Calculated properties

At the r2SCAN level, Al3Ga2Mg3 (P63/mmc) shows a reflectance at 450 nm of 81 %, a reflectance at 550 nm of 80 %, a reflectance at 633 nm of 77 % and a reflectance at 650 nm of 77 %. According to r2SCAN+rVV10, BiAg2SbTe4 (I-4m2) has a reflectance at 450 nm of 70 %, a reflectance at 550 nm of 65 %, a reflectance at 633 nm of 66 % and a reflectance at 650 nm of 67 %. According to r2SCAN, AuRhTi (Cmcm) has a reflectance at 450 nm of 54 %, a reflectance at 550 nm of 56 %, a reflectance at 633 nm of 57 % and a reflectance at 650 nm of 58 %. According to r2SCAN, Mo5Ta6Sb (Immm) has a reflectance at 450 nm of 54 %, a reflectance at 550 nm of 56 %, a reflectance at 633 nm of 59 % and a reflectance at 650 nm of 59 %. According to r2SCAN, Rh2Y3Ge3 (Cmcm) has a reflectance at 450 nm of 45 %, a reflectance at 550 nm of 43 %, a reflectance at 633 nm of 46 % and a reflectance at 650 nm of 47 %. According to r2SCAN, GaMg4Y5 (P4/mmm) has a reflectance at 450 nm of 53 %, a reflectance at 550 nm of 52 %, a reflectance at 633 nm of 53 % and a reflectance at 650 nm of 54 %. According to r2SCAN+rVV10, Cu2GeTe2Se (Cmc21) has a reflectance at 450 nm of 32 %, a reflectance at 550 nm of 35 %, a reflectance at 633 nm of 36 % and a reflectance at 650 nm of 37 %. According to r2SCAN, RuCoCaC2 (I-4m2) has a reflectance at 450 nm of 37 %, a reflectance at 550 nm of 39 %, a reflectance at 633 nm of 42 % and a reflectance at 650 nm of 42 %. At the r2SCAN level, AuIr2Nb2 (P4/mbm) shows a reflectance at 450 nm of 53 %, a reflectance at 550 nm of 53 %, a reflectance at 633 nm of 52 % and a reflectance at 650 nm of 52 %. According to r2SCAN, Zn5AgSc6 (Cmmm) has a reflectance at 450 nm of 46 %, a reflectance at 550 nm of 47 %, a reflectance at 633 nm of 48 % and a reflectance at 650 nm of 48 %. At the r2SCAN level, Al3CuY2 (P63/mmc) shows a reflectance at 450 nm of 53 %, a reflectance at 550 nm of 54 %, a reflectance at 633 nm of 54 % and a reflectance at 650 nm of 55 %. According to r2SCAN, Au5Y4Ba (P4/mmm) has a reflectance at 450 nm of 33 %, a reflectance at 550 nm of 37 %, a reflectance at 633 nm of 50 % and a reflectance at 650 nm of 53 %. According to r2SCAN, InScY2 (P4/mmm) has a reflectance at 450 nm of 39 %, a reflectance at 550 nm of 53 %, a reflectance at 633 nm of 61 % and a reflectance at 650 nm of 60 %. At the r2SCAN level, In6Pd4Sr (P-6m2) shows a reflectance at 450 nm of 55 %, a reflectance at 550 nm of 69 %, a reflectance at 633 nm of 73 % and a reflectance at 650 nm of 73 %. At the r2SCAN+U level, spinel Ni3O4 shows a reflectance at 450 nm of 21 %, a reflectance at 550 nm of 29 %, a reflectance at 633 nm of 39 % and a reflectance at 650 nm of 41 %. At the r2SCAN level, Ru4TiZr3 (Pmmm) shows a reflectance at 450 nm of 52 %, a reflectance at 550 nm of 53 %, a reflectance at 633 nm of 54 % and a reflectance at 650 nm of 54 %.